Calculated properties

| formula | symmetry | case | method | remark | m<sub>h</sub>* (harmonic average over directions) [m₀] |
|---|---|---|---|---|---|
| C6H2F4O2 | P21/c | at 1.5 GPa | mBEEF | doubtful | 6.393 |